Simulation summary

* La2RhSi3 (space group P6/mmm): DFT (r2SCAN) net magnetization 0.0 μB/atom